[vdW-DF2] LaZnNiGe2 (I-4m2), (100) surface, 4.1 Å film: N(E) within ~0.2 eV of EF = 0.453 states/eV per atom
[r²SCAN] MgPd4Sn2 (R-3m), (0001) surface, 7.2 Å film: N(E) within ~0.2 eV of EF = 0.426 states/eV per atom